Simulation summary

## TiV7 (space group R-3m, #166), neutral vanadium-site vacancy (next to 1 Ti and 7 V), 32-atom supercell, Ti-rich conditions
GGA-PBEsol results
defect formation energy: 2.1 eV

## NaCl-type cesium fluoride
DFT-LDA results
static permittivity: 8
observed: static permittivity 8.08 (NaCl structure, 300 K)

## LaSn, (001) thin film, ~13 Å thick, outermost La replaced by Eu
HSE results
density of states within about 0.2 eV of the Fermi level: 0.524 states/eV per atom
spin polarisation near the Fermi level: -39.32 %
largest spin moment on one atom: 7.041 μB

## (11-20) SrAgCu2 surface (space group R3m, #160), 8.6 Å thick layer
PET-MAD-S 1.6 (machine-learned potential) results
surface energy: 0.9 J/m2

## Li2CaHfF8 (space group I-4, #82), Li-site Zn (site 2 of 2), 1 out of 4
GGA-PBEsol results
substitution energy: 5.1 eV

## NiCuZnAl (space group P4mm, #99), neutral Zn-site vacancy, 32-site supercell
r²SCAN results
mean outward shift of the defect site's first shell of neighbours: -0.033 Å
largest shift of a host atom: 0.115 Å

## Sb2Si2O7 (space group C2/m)
BEEF-vdW results
energy of formation: -2.1 eV/atom

## TaSiP (space group P4/nmm, #129)
r²SCAN results
lattice constant a: 3.425 Å
lattice constant c: 7.714 Å
density: 8.808 g/cm³
mean distance to the nearest neighbour: 2.551 Å
shortest distance between two atoms: 2.422 Å